DFT results

FeCoSi [P-62m], (10-10) surface, 20.3 Å film
functional: HSE
net moment: 1.2 μB per atom

Ge2SiSn2 [P1], neutral Si vacancy (V_Si) (next to 3 Ge and 1 Sn), 30-atom cell, from the pure elements
functional: r²SCAN
remark: doubtful: it includes the strain energy of another functional's geometry
defect formation energy: 0.8 eV

K2SbScTe4 [P2/m]
functional: r²SCAN
energy of formation: -1.1 eV per atom

AgGaTe2 [I-42d], Re substituting for Ga, 1 in 8
functional: LDA
remark: doubtful: it includes the strain energy of another functional's geometry
substitution energy: 3.4 eV